Calculated properties

## GeSi5N8 (I-4), +1% biaxial strain in the (110) plane
PBE results
mean in-plane stress, positive in tension: 5.040 GPa